With DFT (PBEsol), we obtain for defect chalcopyrite ZnIn2Te4 an average volume per atom of 32.6 A^3/atom.